Calculated properties

hexagonal MoTe2, point defect Pb_{Mo}
functional: r²SCAN+rVV10
Bader charge of the Pb atom (defect charge +1): 0.65 e
Bader charge of the Pb atom (defect charge 0): 0.65 e
Bader charge of the Pb atom (defect charge -1): 0.64 e
Bader charge of the Pb atom (defect charge -2): 0.59 e

HfZrO4 (P21), Pb on Zr's site, an ordered alloy
functional: r2SCAN
remark: this charge state isn't settled
Bader charge of the Pb atom (defect charge +2): 2.19 e